{"formula": "cubic boron nitride", "case": "Cu on the B site, charge -1, spin 1/2, about Cs symmetry, nucleus: B with 4 N at 1.51 to 1.59 Å, 2.58 Å from the atom with the most spin, mean of 2 alike, the higher in isotropic coupling's size of 2 such", "xc": "DD-PBE0 on HSE06 geometries", "a_iso(¹¹B) [MHz]": -3.35, "axial part b of the boron-11 hyperfine tensor (where A∥ = a + 2b) [MHz]": 1.02, "¹¹B quadrupolar coupling constant C_Q [MHz]": -0.56, "Voronoi atomic spin population ρ [electrons]": 0.002}